Computed values

LDA run on C₂HfLuSc (Imm2, No. 44) (remark: doubtful: it includes the strain energy of another functional's geometry) finished: energy of mixing from Sc2HfC2 and Lu2HfC2 in the Immm structure = 9.988 meV/atom